Computed values

Q: What does r2SCAN+rVV10 give for Ba2MnTe6 (Amm2)?
A: The magnetic moment is 0.00 μB/atom.

Q: What does HSE06 give for Mg₄₉Ge₁₇Bi₆Sb₄ (F4̄3m, No. 216)?
A: The magnetic moment is 0.00 μB/atom.

Task: estimate the r²SCAN result for RbCuF3 (I4/mcm).
Answer: magnetic moment 0.00 μB/atom

Q: What does r²SCAN give for Zn₂GeP₂Se (I4̄m2, No. 119)?
A: The magnetic moment is 0.00 μB/atom.

Task: estimate the r²SCAN result for lutetium aluminum garnet (LuAG).
Answer: magnetic moment 0.00 μB/atom

Q: What does r2SCAN+U give for LiMgCr(PO4)2 (Cm)?
A: The magnetic moment is 0.00 μB/atom.

Q: What does r²SCAN give for LiZr3N4 (I4/mmm)?
A: The magnetic moment is 0.00 μB/atom.

Q: What does r²SCAN give for K₂BiIrO₆ (Fm3̄m, No. 225)?
A: The magnetic moment is 0.20 μB/atom.

Q: What does r²SCAN give for B2 ZrZn?
A: The magnetic moment is 0.00 μB/atom.

Q: What does r2SCAN+rVV10 give for Ti₁₀CuGa₂Sb₅ (Cm, No. 8)?
A: The magnetic moment is 0.00 μB/atom.

Task: estimate the PBEsol result for NbP2 (C2/m).
Answer: magnetic moment 0.00 μB/atom

Task: estimate the r2SCAN+rVV10 result for NaMo₂N₃ (P6₃/mmc, No. 194).
Answer: magnetic moment 0.00 μB/atom

Task: estimate the r²SCAN result for NaFeH3 (Pm-3m).
Answer: magnetic moment 0.00 μB/atom

Q: What does r2SCAN+rVV10 give for HgIn2Te4 (P-42c)?
A: The magnetic moment is 0.00 μB/atom.

Task: estimate the PBEsol result for La₄In₃ (R3̄, No. 148).
Answer: magnetic moment 0.00 μB/atom

Task: estimate the r²SCAN result for Li₂BeSiS₄ (P4̄2c, No. 112).
Answer: magnetic moment 0.00 μB/atom

Task: estimate the r²SCAN result for K₂NaTlZn₆O₈ (P2₁, No. 4).
Answer: magnetic moment 0.00 μB/atom

Q: What does r2SCAN+rVV10 give for orthorhombic cadmium diphosphide?
A: The magnetic moment is 0.00 μB/atom.

Q: What does r²SCAN give for LaIrTe (F4̄3m, No. 216)?
A: The magnetic moment is 0.00 μB/atom.

Task: estimate the r²SCAN result for ordered Sr₀.₅Ca₀.₅Ge₀.₅Si₃.₅Ta₂O₁₄ (P1, No. 1).
Answer: magnetic moment 0.00 μB/atom

Q: What does r2SCAN+rVV10 give for Na2PrAsSeS3 (P21) (remark: 4f moments left out)?
A: The magnetic moment is 0.00 μB/atom.

Q: What does r²SCAN give for Ba₃ReN₃ (P6₃/m, No. 176)?
A: The magnetic moment is 0.00 μB/atom.

When Fe4N (Pm-3m) is measured, the saturation moment per atom is 1.77 μB.
Task: estimate the r²SCAN result for Fe₄N (tetrairon nitride) (I4/mmm, No. 139).
Answer: magnetic moment 2.20 μB/atom

Q: What does r²SCAN give for LiTa₂N₃ (P6₃/mcm, No. 193)?
A: The magnetic moment is 0.00 μB/atom.

Q: What does r²SCAN give for SbN (antimony nitride) (P6₃mc, No. 186)?
A: The magnetic moment is 0.00 μB/atom.

Q: What does HSE06 give for Y₂WO₆ (yttrium oxytungstate) (P321, No. 150)?
A: The magnetic moment is 0.00 μB/atom.

Task: estimate the r2SCAN+U result for MgAlCrO₄ (Imma, No. 74).
Answer: magnetic moment 0.00 μB/atom

Task: estimate the r2SCAN+rVV10 result for NbSI2 (P1).
Answer: magnetic moment 0.00 μB/atom

Q: What does r2SCAN+rVV10 give for TlHg₃Cd₃SnAs₃Se₁₂ (R3, No. 146)?
A: The magnetic moment is 0.00 μB/atom.

Q: What does r²SCAN give for Li₃NbO₄ (lithium orthoniobate) (Pmn2₁, No. 31)?
A: The magnetic moment is 0.00 μB/atom.

Q: What does vdW-DF-cx give for BiScO₃ (bismuth scandate) (R3̄, No. 148)?
A: The magnetic moment is 0.00 μB/atom.

Task: estimate the r²SCAN result for ZrF₂ (zirconium difluoride) (P1̄, No. 2).
Answer: magnetic moment 0.00 μB/atom